Calculations on the (213) tetragonal Mn5SiB2 surface (I4/mcm, tetragonal) with r²SCAN yield a surface energy of 2.3 J m-2. Calculations on the (0001) surface of Zr9GeTe15 (P3m1) with r²SCAN yield a surface energy of 0.1 J m-2. Calculations on tetragonal Pd3Te (I4/mmm, tetragonal) with r²SCAN yield a V/N of 20 Å³ per atom. Calculations on cubic Na3BiSe4 (I-43m, cubic) with r2SCAN+rVV10 yield an E_form of -0.8 eV atom⁻¹.